Simulation summary

| Crystal | Symmetry | System | Method | Remark | Result | lab value |
|---|---|---|---|---|---|---|
| rhombohedral NaLiTa₂O₆ | R3, #146 | neutral missing lithium atom (VLi), 40 atoms/cell | DFT-PBEsol | - | calculated largest eigenvalue gap in the neighborhood of the Fermi level 3.093 eV; calculated occupied-unoccupied gap 0.000 eV | - |
| trigonal InGa₃Se₄ | P3m1, #156 | cadmium at the indium position (CdIn), substitution level 1/4 | DFT (LDA) | - | calculated largest eigenvalue gap in the neighborhood of the Fermi level 0.218 eV; calculated occupied-unoccupied gap 0.000 eV | - |
| ZrS₂ (zirconium disulfide) | - | neutral missing sulfur atom (VS) in a sheet, in-plane strain εxx = εyy = -0.75%, 36 atoms per cell | DFT-HSE06 | - | calculated largest eigenvalue gap in the neighborhood of the Fermi level 1.791 eV; M_tot per cell 0.000 μB; maximum local spin moment 0.000 μB | - |
| trigonal YSc₃Al₂N₆ | P3m1, #156 | neutral missing scandium atom (VSc) (site 2 of 3), 48 atoms/cell | DFT-r2SCAN | doubtful: the moment doesn't fit the electron count, so bands are partly filled on this k-mesh | calculated largest eigenvalue gap in the neighborhood of the Fermi level 0.679 eV; calculated occupied-unoccupied gap 0.000 eV | - |
| tetragonal BSbO₄ | I4̄, #82 | neutral missing boron atom (VB), 24 atoms/cell | DFT-HSE06 | - | calculated largest eigenvalue gap in the neighborhood of the Fermi level 1.027 eV; calculated occupied-unoccupied gap 0.938 eV; M_tot per cell 3 μB; maximum local spin moment 0.615 μB | - |
| trigonal RbLi₂H₃ | P3̄m1, #164 | - | RPBE | - | calculated largest eigenvalue gap in the neighborhood of the Fermi level 2.633 eV; calculated occupied-unoccupied gap 2.633 eV | - |
| trigonal WMoSeTe₃ | P3m1, #156 | neutral molybdenum on the tungsten site (MoW), 24 atoms/cell | DFT-PBE | - | calculated largest eigenvalue gap in the neighborhood of the Fermi level 0.776 eV; calculated occupied-unoccupied gap 0.776 eV | - |
| trigonal ScInAlN₃ | P3m1, #156 | neutral missing indium atom (VIn), 24 atoms/cell | revPBE | doubtful: the moment doesn't fit the electron count, so bands are partly filled on this k-mesh | calculated largest eigenvalue gap in the neighborhood of the Fermi level 1.717 eV; calculated occupied-unoccupied gap 0.000 eV | - |
| La2YLuO6 | P3m1 | - | DFT-PBE | - | calculated largest eigenvalue gap in the neighborhood of the Fermi level 4.039 eV; calculated occupied-unoccupied gap 4.039 eV | - |
| SiGeN2O | P21 | - | HSE06@PBE | - | calculated largest eigenvalue gap in the neighborhood of the Fermi level 5.451 eV; calculated occupied-unoccupied gap 5.451 eV | - |
| In2Ge2O7 | Fd-3m | Bi substituting for Ge, 1 in 8 | RPBE | doubtful: the moment doesn't fit the electron count, so bands are partly filled on this k-mesh | calculated largest eigenvalue gap in the neighborhood of the Fermi level 0.471 eV; calculated occupied-unoccupied gap 0.000 eV | undoped In2Ge2O7 (C2/m): band gap 4.43 eV |
| monoclinic Sn₃SiO₈ | C2/m, #12 | - | DFT-PBE | - | calculated largest eigenvalue gap in the neighborhood of the Fermi level 1.019 eV; calculated occupied-unoccupied gap 1.019 eV | - |
| orthorhombic SnGeSe₂ | Pmn2₁, #31 | chlorine at the selenium position (ClSe) (next to 3 Ge), substitution level 1/16 | rVV10 | - | calculated largest eigenvalue gap in the neighborhood of the Fermi level 0.486 eV; calculated occupied-unoccupied gap 0.000 eV | - |
| B4 magnesium oxide | - | neutral interstitial oxygen (Oᵢ), 36 atoms/cell | PBE0 | - | calculated largest eigenvalue gap in the neighborhood of the Fermi level 5.806 eV; calculated occupied-unoccupied gap 5.806 eV | undoped MgO (Fm-3m): band gap 7.8 eV (direct) |
| Cu2InAlO4 | P-3m1 | neutral O vacancy (next to 1 Cu), 32-atom cell | DFT-PBE | - | calculated largest eigenvalue gap in the neighborhood of the Fermi level 1.482 eV; calculated occupied-unoccupied gap 1.482 eV | - |
| monoclinic Ba₅SrO₆ | C2/m, #12 | sodium at the barium position (NaBa) (site 1 of 3), substitution level 1/10 | DFT-HSE06 | doubtful: the moment doesn't fit the electron count, so bands are partly filled on this k-mesh | calculated largest eigenvalue gap in the neighborhood of the Fermi level 3.692 eV; calculated occupied-unoccupied gap 0.000 eV; M_tot per cell 0.500 μB; maximum local spin moment 0.080 μB | - |